Computed values

Within r2SCAN ΔSCF on HSE06 geometries, an O atom (bonded to 2 Si at 1.60 to 1.64 Å with an angle of 152°; 3.3 Å from the defect's centre; 1.0 Å into the amorphous SiO2 from the Si/SiO2 interface at the channel's upper face) at a Si dangling bond (backed by three Si) (charge 0; spin moment 1 μB; 0.7 Å into the Si from the Si/SiO2 interface at the channel's upper face) in a stack of aluminum-doped HfO2/SiO2 on (001) silicon (remark: atoms' shifts narrowly missed their lab check; one small model of the interface; the mean of any spin-split line) is found to have a shift in the oxygen 1s binding energy from its average in the interior of the amorphous SiO2 on the channel's upper face in the structure without the defect of -0.71 eV.
Within r2SCAN ΔSCF, a Ga-on-Zn antisite neighboring interstitial O in monoclinic InGaZnO4 [P2/m, #10] (Ga and Zn ordered in rows, charge -1, on the O site with 2 Ga at 1.89 to 1.90 Å and 2 Zn at 1.99 to 2.34 Å, atom: O with 2 Ga at 1.79 to 1.82 Å and 1 Zn at 1.99 Å, part of the defect) (remark: such values missed their lab check) is found to have an O 1s BE shift referenced to the mean over O sites in the pristine host of -1.77 eV, an O 1s BE shift due to initial-state effects, relative to the pristine bulk value averaged over O sites of -2.07 eV and a screening contribution to the O 1s binding-energy shift vs. the oxygen site average in the pristine crystal of 0.30 eV.
Sn incorporated on the Si sublattice neighboring interstitial O in quartz (SiO2) [P3_221, #154] (charge 0, atom: O with 1 O at 1.52 Å, 1 Si at 1.66 Å and 1 Sn at 2.39 Å, bonded to the defect's own O) was studied in PBEsol ΔSCF on r2SCAN geometries (remark: such values missed their lab check), where its O 1s BE shift vs. pristine crystal equals 0.95 eV.
An O atom (neighbours Zn at 1.90 Å (which has 4 O), Zn at 1.99 Å (4 O), Zn at 2.01 Å (4 O), Zn at 2.05 Å (4 O); 2.31 Å from the defect) at interstitial H (charge -1; as H on metal; nearest metals Zn at 1.8 Å, In at 1.9 Å, Zn at 2.0 Å, Zn at 3.0 Å and In at 3.1 Å) in amorphous In-Zn oxide (In:Zn = 1:1) was studied in r2SCAN ΔSCF (remark: not checked against measurements; a learned potential made the glass; it may ionize in a larger cell; usually not the lowest form at this charge; without the cell's charged background, about 0.2 eV higher per unit of positive charge), where its ΔBE(O 1s) relative to the O mean in the defect-free film equals -0.26 eV.
Within LAK ΔSCF on r2SCAN geometries, an O atom (neighbours Ga at 1.79 Å (which has 4 O), Zn at 2.03 Å (4 O), In at 2.06 Å (5 O); 2.32 Å from the defect) at an O vacancy (charge +2; the missing O was bonded to 2 In, 1 Ga and 1 Zn; nearest metals Ga at 2.1 Å, In at 2.4 Å, In at 2.5 Å, Zn at 2.7 Å and In at 3.0 Å) in non-crystalline In–Ga–Zn oxide with [In]:[Ga]:[Zn] = 4:2:3 (remark: not checked against measurements; a learned potential made the glass; without the cell's charged background, about 0.2 eV higher per unit of positive charge) is found to have a ΔBE(O 1s) relative to the O mean in the defect-free film of 0.40 eV.
An O atom (neighbours Ga at 1.84 Å (which has 4 O), In at 2.04 Å (6 O), In at 2.13 Å (6 O); 2.95 Å from the defect) at an O vacancy holding one H (charge +1; as H on metal; the missing O was bonded to 1 In and 2 Ga; nearest metals Ga at 1.8 Å, In at 2.2 Å, Ga at 2.9 Å, Ga at 3.4 Å and Ga at 3.6 Å) in non-crystalline In–Ga–Zn oxide with [In]:[Ga]:[Zn] = 2:3:1 was studied in HSE06 ΔSCF on r2SCAN geometries (remark: not checked against measurements; a learned potential made the glass; includes a lasting rearrangement of the glass; without the cell's charged background, about 0.2 eV higher per unit of positive charge), where its ΔBE(O 1s) relative to the O mean in the defect-free film equals -0.31 eV.
Within r2SCAN ΔSCF on r2SCAN+rVV10 geometries, an O atom (bonded to 2 Si of the surface; one of 3 alike) of reacted O3 (split into 3 × O (on Si)) on dimerized (100) face of Si0.5Ge0.5, each dimer carrying OH on its silicon atom and H on its germanium atom, with the OH groups zigzagging from side to side along the row (coverage 0.82 × 10¹⁴ cm⁻²) (remark: not checked against measurements; one random arrangement of the alloy; other products may be lower) is found to have an O 1s BE shift (reference: O attached to O in O3 vapor) of -6.26 eV, a ΔBE_initial(O 1s) vs O bonded to O in gas-phase O3 of -3.36 eV and a screening contribution to the O 1s binding energy shift vs. O bonded to O in gaseous O3 of -2.90 eV.
Within HSE06 ΔSCF, an O atom (bonded to 1 Si at 1.64 Å and 1 As at 1.80 Å with an angle of 134°; bonded to the added As; 1.9 Å into the amorphous SiO2 from the interface) at a Si dangling bond (backed by three O) with As in place of the Si (charge 0; 3.0 Å into the amorphous SiO2 from the interface) in a stack of SiO2-on-silicon system with (001) substrate orientation (remark: atoms' shifts narrowly missed their lab check; one small model of the interface) is found to have an EB(O 1s, with defect) − EB(O 1s, same atom without defect) of -0.49 eV.
An O atom (neighbours Ga at 1.88 Å (which has 4 O), In at 2.10 Å (5 O), In at 2.11 Å (4 O); 2.62 Å from the defect) at an O vacancy (charge 0; the missing O was bonded to 4 In; nearest metals In at 1.7 Å, In at 1.9 Å, In at 2.4 Å, In at 2.7 Å and In at 3.5 Å) in non-crystalline In–Ga–Zn oxide with [In]:[Ga]:[Zn] = 4:1:1 was studied in HSE06 ΔSCF on r2SCAN geometries (remark: not checked against measurements; a learned potential made the glass), where its ΔBE(O 1s) relative to the O mean in the defect-free film equals 0.49 eV.
A surface O atom (bonded to 4 La; 0.7 Å below the adsorbate-free surface's top heavy atom) beside reacted MeOH (split into CH3O (on La) and H (on La and O)) on clean hexagonal La2O3(0001) (coverage 0.83 × 10¹⁴ cm⁻²) was studied in PBEsol ΔSCF on r2SCAN+rVV10 geometries (remark: its lab check passed, but had no case like this; the substrate's O line converged slowly; other products may be lower; a little less sure, as it converged slowly), where its O 1s binding energy shift relative to the substrate peak equals -0.04 eV.
Within LAK ΔSCF on r2SCAN geometries, an O atom (of a hydroxyl; neighbours In at 2.13 Å (which has 6 O), In at 2.13 Å (5 O); H at 0.982 Å; 0.98 Å from the defect) at interstitial H (charge +1; as a hydroxyl; nearest metals Ga at 2.4 Å, In at 2.7 Å, In at 2.8 Å, Ga at 3.1 Å and Ga at 3.3 Å) in amorphous In-Ga oxide (In:Ga = 1:1) (remark: a learned potential made the glass; without the cell's charged background, about 0.2 eV higher per unit of positive charge) is found to have a ΔBE(O 1s) relative to the O mean in the defect-free film of 1.17 eV.
A hydroxyl's O at interstitial H (charge +1) in non-crystalline In–Ga–Zn oxide with [In]:[Ga]:[Zn] = 1:3:2 was studied in r2SCAN ΔSCF (remark: a learned potential made the glass; without the cell's charged background, about 0.2 eV higher per unit of positive charge), where its O 1s BE shift vs. the defect-free film's O mean (average of 21 sites) equals 1.50 eV, its ΔBE(O 1s) relative to the O mean in the defect-free film (min of 21 sites) equals 0.85 eV, its O 1s core-level shift (CLS) from the mean O 1s BE of the defect-free film, maximum across 21 sites equals 2.30 eV, its O 1s core-level binding energy shift relative to the O average in the defect-free film, averaged over the 4 sites bonded to 1 In and 1 Ga equals 1.40 eV, its mean O 1s core-level binding-energy shift over the 3 sites bonded to 1 In, 1 Ga and 1 Zn (relative to the O mean in the defect-free film) equals 1.77 eV and its O 1s core-level binding energy shift relative to the O average in the defect-free film, averaged over the 3 sites bonded to 1 In and 2 Zn equals 1.27 eV.
An O atom (neighbours Zn at 1.90 Å (which has 4 O), Zn at 1.92 Å (5 O), In at 2.17 Å (6 O), Zn at 2.50 Å (5 O)) in non-crystalline In–Ga–Zn oxide with [In]:[Ga]:[Zn] = 2:1:3 (quenched structure 1, no defects) was studied in HSE06 ΔSCF on r2SCAN geometries (remark: not checked against measurements; a learned potential made the glass), where its ΔBE(O 1s) relative to the O mean in the defect-free film equals -1.18 eV.
Within LAK ΔSCF on r2SCAN geometries, a random atom in non-crystalline In–Ga–Zn oxide with [In]:[Ga]:[Zn] = 2:2:1 (defectless) (remark: not checked against measurements; a learned potential made the glass) is found to have an O 1s core-level binding energy shift relative to the O average in the defect-free film, averaged over the 4 sites bonded to 3 In and 1 Ga of 0.23 eV, an O 1s core-level binding energy shift relative to the O average in the defect-free film, averaged over the 6 sites bonded to 3 In and 1 Zn of -0.05 eV, an O 1s core-level binding energy shift relative to the O average in the defect-free film, averaged over the 13 sites bonded to 1 In and 2 Ga of 0.37 eV, a mean O 1s core-level binding-energy shift over the 3 sites bonded to 1 In, 2 Ga and 1 Zn (relative to the O mean in the defect-free film) of 0.42 eV, a mean O 1s core-level binding-energy shift over the 8 sites bonded to 1 In, 1 Ga and 1 Zn (relative to the O mean in the defect-free film) of -0.34 eV and a mean O 1s core-level binding-energy shift over the 3 sites bonded to 1 In, 1 Ga and 2 Zn (relative to the O mean in the defect-free film) of 0.60 eV.
An O atom (bonded to 1 Al at 1.77 Å and 2 Hf at 2.12 to 2.16 Å; bonded to the added Al; 2.1 Å into the amorphous HfO2 from the electrode's outer plane) at Al on Ti's site (0.9 Å outside the electrode's outer plane) in a stack of amorphous HfO2 sandwiched between TiN(001) electrodes with 5.2 additional O atoms/nm² was studied in r2SCAN ΔSCF (remark: atoms' shifts narrowly missed their lab check; one small model of the interface; the stack has a lower, rebuilt form; includes a wider rearrangement of the stack; atoms move off their sites; the shift's zero is unsure by a few tenths of an eV), where its shift in the oxygen 1s core-electron binding energy from its mean between 3 and 5.5 Å from the metal in defect-free amorphous HfO2 equals 0.03 eV.
Within RPBE ΔSCF on r2SCAN+rVV10 geometries, an O atom (in O2Ru; bonded to Ru, and to 3 Mo of the surface; one of 2 alike) of reacted RuO4 (split into ORu (on Mo) and 3 × O (on Mo)) on bare Mo(110) (coverage 0.89 per nm²) (remark: not checked against measurements; other products may be lower) is found to have an O 1s binding energy shift relative to O bonded to Ru in gas-phase RuO4 (work function of the adsorbate-free surface added) of -4.07 eV.
Within r2SCAN ΔSCF, an O atom (neighbours Zn at 1.96 Å (which has 4 O), In at 2.07 Å (4 O), In at 2.12 Å (6 O), Zn at 2.49 Å (4 O); 2.58 Å from the defect) at interstitial H (charge -1; as H on metal; nearest metals Zn at 1.7 Å, Zn at 1.8 Å, In at 2.1 Å, Zn at 3.1 Å and Zn at 3.7 Å) in non-crystalline In-Zn oxide of metal composition In:Zn = 1:2 (remark: not checked against measurements; a learned potential made the glass; usually not the lowest form at this charge; without the cell's charged background, about 0.2 eV higher per unit of positive charge) is found to have a ΔBE(O 1s) relative to the O mean in the defect-free film of -0.14 eV.
An O atom (neighbours Ga at 1.87 Å (which has 4 O), Ga at 1.88 Å (4 O), Zn at 2.07 Å (4 O); 3.44 Å from the defect) at interstitial H (charge -1; as H on metal; nearest metals Zn at 1.6 Å, Ga at 2.4 Å, Zn at 2.8 Å, Zn at 2.9 Å and Zn at 3.0 Å) in non-crystalline In–Ga–Zn oxide with [In]:[Ga]:[Zn] = 1:3:6 was studied in r2SCAN ΔSCF (remark: not checked against measurements; a learned potential made the glass; usually not the lowest form at this charge; without the cell's charged background, about 0.2 eV higher per unit of positive charge), where its ΔBE(O 1s) relative to the O mean in the defect-free film equals 0.38 eV.
Ta incorporated on the Sn sublattice neighboring the Sn vacancy in cassiterite (SnO2) (charge -3, atom: O with 2 Sn at 1.92 to 1.95 Å, 2.2 Å from the defect) was studied in PBEsol ΔSCF on r2SCAN geometries (remark: such values missed their lab check), where its O 1s BE shift vs. pristine crystal equals -2.45 eV.
An O atom (bonded to 1 H at 0.96 Å and 1 Si at 1.61 Å with an angle of 120°; 3.3 Å into the amorphous SiO2 from the interface) in a stack of a-SiO2/ML-MoS2 was studied in PBEsol ΔSCF on HSE06+D3(BJ) geometries (remark: atoms' shifts narrowly missed their lab check; one small model of the interface), where its O 1s CLS vs. mean BE inside a-SiO2 equals 0.51 eV, its initial-state contribution to the O 1s core-level shift relative to the mean line inside the amorphous SiO2 equals -0.09 eV and its electronic relaxation contribution to the O 1s BE shift from the average over interior oxygen atoms of the amorphous SiO2 equals 0.60 eV.
Within HSE06 ΔSCF on r2SCAN geometries, an O atom (neighbours In at 2.01 Å (which has 5 O), In at 2.08 Å (5 O), In at 2.09 Å (6 O)) in non-crystalline In-Zn oxide of metal composition In:Zn = 5:1 (quenched structure 1, no defects) (remark: not checked against measurements; a learned potential made the glass) is found to have a ΔBE(O 1s) relative to the O mean in the defect-free film of 0.31 eV.
Within HSE06 ΔSCF on r2SCAN geometries, an O atom (of a hydroxyl; neighbours Zn at 1.91 Å (which has 5 O), Ga at 2.02 Å (5 O); H at 0.967 Å; 0.97 Å from the defect) at interstitial H (charge -1; as a hydroxyl; nearest metals Zn at 2.3 Å, Ga at 2.4 Å, Zn at 2.9 Å, In at 2.9 Å and Ga at 3.0 Å) in amorphous In-Ga-Zn oxide (In:Ga:Zn = 1:2:1) (remark: a learned potential made the glass; metals trap two of the electrons, and in HSE06 such forms are almost never as stable as charge +1; includes a lasting rearrangement of the glass; without the cell's charged background, about 0.2 eV higher per unit of positive charge) is found to have a ΔBE(O 1s) relative to the O mean in the defect-free film of 1.07 eV.
Within r2SCAN ΔSCF on r2SCAN+rVV10 geometries, an O atom (in OH; bonded to H, and to Ti of the surface; donating an H bond to O; one of 2 alike) of reacted H2O2 (split into 2 × OH (on Ti)) on clean (100) surface of TiN (coverage 0.86 × 10¹⁴ cm⁻²) (remark: not checked against measurements; other products may be lower) is found to have a vacuum-referenced O 1s binding-energy shift ΔEb (adsorbate-free work function φ added) from O attached to H and O in gaseous H2O2 of -7.57 eV, an initial-state part of the O 1s shift (relative to O bonded to H and O in gaseous H2O2, after adding the adsorbate-free surface's work function) of -3.48 eV and a final-state (screening) part of the O 1s shift (relative to O bonded to H and O in gaseous H2O2, after adding the adsorbate-free surface's work function) of -4.09 eV.
Within HSE06 ΔSCF on r2SCAN geometries, C on N's site next to interstitial O in β-Si3N4 [P63/m] (charge -1, on the N site with 3 Si at 1.73 to 1.74 Å, atom: O with 1 C at 1.49 Å and 1 Si at 1.87 Å, part of the defect) (remark: such values missed their lab check) is found to have an O 1s core-level binding energy shift relative to substitutional O on the N site in charge state +1 of -4.37 eV.